Calculated properties

We ran DFT (r2SCAN) on Te on the Br site in Br1 F2 Rb1 (No. 194) (substituted fraction x = 1/8) (remark: doubtful: two programs disagree under PBEsol) and found that its largest spin moment on one atom is 0.463 μB.
We ran hybrid DFT (HSE06) on the (110) surface of fluorite-type PtSn2 (No. 225) (11.4-Å-thick slab) and found that its density of states within about 0.2 eV of the Fermi level is 0.329 states/eV per atom.